Computed values

## YTaGe (space group I4/mmm, No. 139), Ta_i^{0}, 30-atom cell, from the pure elements
r²SCAN+SOC results
remark: doubtful: it includes the strain energy of another functional's geometry
formation energy: 4.64 eV

## Hf6PdIn2 (space group P-62m, No. 189), H_i^{0}, 27-atom cell, from the pure elements
r²SCAN+SOC results
remark: doubtful: it includes the strain energy of another functional's geometry
formation energy: -0.77 eV

## Cd8S5Te3 (space group Cm, No. 8), V_Te^{0} (site 3 of 3), 32-atom cell, from the pure elements
r²SCAN results
formation energy: 2.26 eV

## In2Ga3Al3P8 (space group Pm), neutral Ga-on-In antisite (site 1 of 2), 32-atom cell, from the pure elements
HSE06 results
remark: doubtful: it includes the strain energy of another functional's geometry
formation energy: -0.41 eV

## LaY4Se5 (space group R-3m, No. 166), V_Se^{0} (site 3 of 3), 30-atom cell, from the pure elements
r²SCAN+SOC results
remark: doubtful: it includes the strain energy of another functional's geometry
formation energy: 4.60 eV

## Zr6IrTe2 (space group P31m, No. 157), V_Te^{0}, 27-atom cell, from the pure elements
PBEsol results
formation energy: 4.26 eV

## MgZn7S5Se3 (space group Cm, No. 8), V_Zn^{0} (site 1 of 7), 32-atom cell, from the pure elements
MACE-MPA-0 (machine-learned potential) results
formation energy: 3.27 eV

## RbMnI3 (space group P-1, No. 2), Li_i^{0}, 30-atom cell, from the pure elements
HSE06 results
remark: doubtful: it includes the strain energy of another functional's geometry
formation energy: 0.48 eV